Simulation summary

GGA-PBEsol run on MoRe6Co (P-6m2), +1% biaxial strain in the (11-20) plane finished: strain-induced change in total energy = 5.259 meV/atom, average in-plane stress (σxx + σyy)/2 (tensile > 0) = 5.898 GPa
PET-OMat-S (machine-learned potential) run on mercury zinc telluride Hg₂ZnTe₃ (C2), (100)-plane biaxial strain: -2% finished: strain-induced change in total energy = 2.219 meV/atom, average in-plane stress (σxx + σyy)/2 (tensile > 0) = -0.571 GPa
MACE-MPA-0+D3(BJ) (machine-learned potential) run on 1T-tin(IV) selenide, uniaxial strain ∥ [112̄0]: +1.5%, transverse dimensions constant finished: strain-induced change in total energy = 1.606 meV/atom, uniaxial stress (tension positive) = 1.308 GPa
CHGNet 0.3.0 (machine-learned potential) run on t-zirconium oxide, (001)-plane biaxial strain: -2.4% finished: strain-induced change in total energy = 17.60 meV/atom, average in-plane stress (σxx + σyy)/2 (tensile > 0) = -10.45 GPa
rev-vdW-DF2 run on In₂TeSe (P6̄m2), (0001) in-plane biaxial strain of +4.5%, no out-of-plane cell relaxation finished: strain-induced change in total energy = 26.40 meV/atom, average in-plane stress (σxx + σyy)/2 (tensile > 0) = 2.583 GPa
PET-OMAD-S (machine-learned potential) run on tantalum vanadium nitride TaVN₂ (P6̄), (0001)-plane biaxial strain: -2% finished: strain-induced change in total energy = 16.84 meV/atom, average in-plane stress (σxx + σyy)/2 (tensile > 0) = -13.32 GPa
GGA-PBEsol run on Ga₅AlN₄As₂ (P3m1), [0001], [11̄00] shear strain component = +0.75% finished: strain-induced change in total energy = 0.097 meV/atom, τ = 0.300 GPa
MACE-MPA-0 (machine-learned potential) run on wurtzite beryllia, (101̄0) in-plane biaxial strain of +2.4%, no out-of-plane cell relaxation finished: strain-induced change in total energy = 10.99 meV/atom, average in-plane stress (σxx + σyy)/2 (tensile > 0) = 9.901 GPa
GGA-PBEsol run on WMoS₂Te₂, 2D form, biaxially strained in plane by +1% finished: strain-induced change in total energy = 2.804 meV/atom, mean in-plane stress (σxx + σyy)/2 (negative in compression) = 1.432 N/m
SCAN run on ZnHgSSe (Pmm2), (001) in-plane biaxial strain of +3%, no out-of-plane cell relaxation finished: strain-induced change in total energy = 18.21 meV/atom, average in-plane stress (σxx + σyy)/2 (tensile > 0) = 3.681 GPa
PET-MAD-S 1.6 (machine-learned potential) run on indium gallium aluminum nitride In₃Ga₃Al₂N₈ (Cm), (100) in-plane biaxial strain of +3%, no out-of-plane cell relaxation finished: strain-induced change in total energy = 27.60 meV/atom, average in-plane stress (σxx + σyy)/2 (tensile > 0) = 10.85 GPa
GFN1-xTB (tight binding) run on cobalt nickel silicide Co₃NiSi₈ (Pm3̄m), +0.8% strain applied along the [001] axis finished: strain-induced change in total energy = 0.080 meV/atom, uniaxial stress (tension positive) = 0.224 GPa
SevenNet-l3i5 (machine-learned potential) run on yttrium scandium nitride YSc₂N₃ (P3̄m1), (0001)-plane biaxial strain: -0.5% finished: strain-induced change in total energy = 0.778 meV/atom, average in-plane stress (σxx + σyy)/2 (tensile > 0) = -1.968 GPa
PET-MAD-S 1.6 (machine-learned potential) run on aluminium titanate (Cmc2₁), +1% strain applied along the [010] axis finished: strain-induced change in total energy = 0.937 meV/atom, uniaxial stress (tension positive) = 2.885 GPa
r²SCAN run on strontium titanium oxide (Amm2), -0.8% strain applied along the [100] axis finished: strain-induced change in total energy = 0.681 meV/atom, uniaxial stress (tension positive) = -2.277 GPa
PET-OMat-S (machine-learned potential) run on Ag-In-Au-Sn compound AgInAu₂Sn (P3m1), (101̄0)-plane biaxial strain: -2.4% finished: strain-induced change in total energy = 0.760 meV/atom, average in-plane stress (σxx + σyy)/2 (tensile > 0) = -0.252 GPa